Computed values

Task: estimate the r2SCAN+rVV10 result for the etch step (*Si)CF3 + HF(g) → *SiF + CHF3(g) (HF breaking the last C-Si back bond; once the site has reacted with 2 F2; C in place of the reacting Si atom) on (2×1)-reconstructed Si(100) surface with each dimer atom capped by a single F (cell area 1.18 nm²) (remark: may include the relief of strain in an etched pit).
Answer: change in the cell's outward dipole (after the step, with any gaseous product gone, from the surface before the step) 0.00 e Å

Q: What does r2SCAN+rVV10 give for the etch step (*O)3GeF + H2O(g) → (*O)2GeF(OH) + *OH (H2O breaking the Ge-O back bond; Ge in place of the reacting Si atom) on α-cristobalite SiO2(101) with 4.9 single silanols per nm² (1.63 nm² cell)?
A: The change in the cell's outward dipole (with the products adsorbed, from the surface before the step) is 0.24 e Å.